{"formula": "bare (111)-oriented copper surface", "case": "Cd atom (in CH3Cd; bonded to C, and to 3 Cu of the surface) of reacted CdMe2 (split into CH3Cd (on Cu) and CH3 (on Cu)), coverage 1.14 per nm²", "xc": "r2SCAN+rVV10", "remark": "other products may be lower", "bond length Cd-C [Å]": 2.14, "shortest bond length Cd-Cu (to the surface) [Å]": 2.60, "longest bond length Cd-Cu (to the surface) [Å]": 2.69, "height above the adsorbate-free surface's top heavy atom [Å]": 2.2}